When ZrCo2Sb2 (P-3m1) (at 1.5 GPa) is calculated with AM05, the computed band gap E_g is 0.00 eV.
When C4H10N2S4 (P2_1/c) is calculated with r²SCAN+D3(BJ), the computed band gap E_g is 0.59 eV.
We ran HSE06 on GaAl4P2As3 (R3m) (+3.6% shear strain between [11-20] and [0001]) and found that its computed band gap E_g is 1.85 eV.
When Ba2Al3FeO8 (P3) is calculated with OFR2, the computed band gap E_g is 1.96 eV.
We ran HSE06 on N-Nb2O5 (-3.6% biaxial strain in the (001) plane, other dimensions held) and found that its computed band gap E_g is 3.44 eV. In experiments on unstrained Nb2O5 (phase not stated), the band gap is 3.4 eV (approximate).
We ran MS1 on BiTe (P4/mmm) and found that its computed band gap E_g is 0.00 eV.
We ran HSE06 on YbI2 (Pnnm) (+1.8% shear strain between [001] and [100]) (remark: doubtful: two programs disagree under PBEsol; 4f levels left out) and found that its computed band gap E_g is 4.65 eV.
When Zn4Sn4PNAs6 (P1) is calculated with PBEsol, the computed band gap E_g is 0.00 eV.
We ran HSE06 on SrCaTeO5 (P1) and found that its computed band gap E_g is 3.85 eV.
When C3H5AuClN (P2_1/m) (at 8 GPa) is calculated with revPBE0, the computed band gap E_g is 4.37 eV.
When PbGeAs2 (I-42d) (at 3 GPa) is calculated with r2SCAN, the computed band gap E_g is 0.00 eV.
When InGa4AlP6 (Pmm2) (+1% uniaxial strain along [001]) is calculated with B3PW91, the computed band gap E_g is 2.63 eV.